Calculated properties

* otherwise hydrogen-terminated Ge(001) 2x1 surface, reaction SiH3* + H* → SiH2* + H2(g) (elimination from an adsorbed fragment; the group's H leaves with the other site's H) at neighbouring atoms of two dimers in one row (Ge-SiH3 and Ge-H), 2.56 nm² supercell: r2SCAN+rVV10 (remark: not checked against measurements) Eb,rev referenced to the adsorbed products 1.36 eV
* one antimony atom incorporated substitutionally on the silicon sublattice of TiSi2 (C54 phase) 2.8 Å below the Si/Ti-terminated (131) surface, lattice constants ordered a < b < c: rev-vdW-DF2 vertical position of Sb above the clean surface's outermost atoms -2.77 angstrom, displacement Δr of Sb from its nominal lattice site 0.05 angstrom, d_min(Sb–Ti) 2.64 angstrom, d_min(Sb–Si) 2.65 angstrom, q_Bader(Sb) -0.49 e, maximum displacement of the host atoms 0.32 angstrom
* zinc oxide, pair made of a vacant O site and a Na dopant on a Zn site (Va_O–Na_Zn), total spin moment of 1 μB in the 0 charge state and 0 μB in the -1 charge state: r2SCAN (remark: one charge is never the lowest (negative U); from an extrapolated curve; such barriers missed their lab check, and real ones can be far lower) classical hole capture barrier at charge -1 from the configuration coordinate diagram 0.01 eV
* gaseous BCl2(StBu), name: (tert-butanethiolato)dichloroborane: G0W0@ωB97X-D3(BJ)//ωB97X-D3(BJ) vertical ionization energy from occupied level 7 (counted from the HOMO, degenerate levels as one) 13.5 eV, vertical ionization energy from occupied level 8 (counted from the HOMO, degenerate levels as one) 13.6 eV, vertical ionization energy from occupied level 9 (counted from the HOMO, degenerate levels as one) 14.3 eV, vertical ionization energy from occupied level 10 (counted from the HOMO, degenerate levels as one) 14.6 eV, vertical ionization energy from occupied level 11 (counted from the HOMO, degenerate levels as one) 15.8 eV, vertical ionization energy from occupied level 12 (counted from the HOMO, degenerate levels as one) 16.9 eV
* [Mg(C6H4O2)(OH)(H2O)2]⁻(aq), trigonal bipyramidal, singlet, ligand bound by 2 phenolic O; ligand, in any protonation state: catecholate: ωB97M-V/SMD//B3LYP-D4 with no outer waters q_IAO(Mg) 1.65 e, net IAO charge of the catecholate ligand -1.84 e, partial charge on the hydroxide ligand from intrinsic atomic orbital analysis -0.90 e, mean q_IAO per H₂O ligand 0.05 e, IAO charge on the most positive H 0.432 e
* the reaction Rh(CH2CHCH2)(CO)2* → Rh(CH2CCH2)(CO)2* + H* on Si-terminated MnP-type RhSi(011) (axes b < a < c) precovered with 3.8 CH2CHCH2 per nm², 1.58 nm² cell: harmonic transition-state theory on r2SCAN+rVV10//rev-vdW-DF2 (remark: the same calculation in rev-vdW-DF2 missed its lab check on clean surfaces' barriers; the layer has a lower arrangement that the search missed; the surface itself rearranges; the barrier may be too low, as DFT didn't follow the whole path; any barrier to entering the layer is left out; may be too fast, as any rise to the separated fragments isn't counted) log10 γ (reaction probability per gas-phase collision with the surface, no blocking by the layer, 300 °C) -2.5
* 4H-silicon carbide, Tc dopant on a Si site (Tc_Si), 4H polytype, charge 0, spin 1/2, on the quasi-cubic site of Si, about C1 symmetry, nucleus: C with 3 Si at 1.87 to 1.88 Å and 1 Tc at 2.04 Å, 2.04 Å from the atom with the most spin: HSE06 principal ¹³C hyperfine coupling constant of smallest magnitude -10.9 MHz, intermediate-magnitude principal value of the ¹³C hyperfine tensor -15.6 MHz, principal ¹³C hyperfine coupling constant of largest magnitude -16.5 MHz, part of the ¹³C hyperfine constant a_iso due to core-electron spin polarization 0.56 MHz
* surface reaction SiBr4_ads → SiBr3_ads + Br_ads on tetragonal MoSi2(110) terminated by both Mo and Si atoms: rev-vdW-DF2 (remark: not checked against measurements) reaction energy relative to isolated adsorbed species, without coadsorbate interactions -0.60 eV